DFT (r2SCAN) run on CrAu3 (space group Pm-3m, cubic), ferromagnetic alignment finished: total magnetic moment per atom = 1.14 μ_B/atom